compound & system & functional & remark & Sn-Cl distance at the transition state (a bond that the reaction forms) [Å] & N-H distance at the transition state (a bond that the reaction forms) [Å] & chlorine–hydrogen separation in the transition state for the bond that breaks [angstrom] & tin–nitrogen separation in the transition state for the bond that breaks [angstrom] \\
\hline
β-Si$_{3}$N$_{4}$(0001) with a mixed termination of 6.0 NH$_{2}$ nm⁻² and 6.0 NH nm⁻² & etch step (*N)2(*NH)Sn(NH2) + HCl(g) → (*N)2(*NH)SnCl + NH3(g) (HCl replacing NH2; Sn in place of the reacting Si atom), computational cell spanning 1.50 nm² in the surface plane & r2SCAN+rVV10 & the saddle covers only a later part of the step & 2.48 & 1.01 & 2.56 & 2.76 \\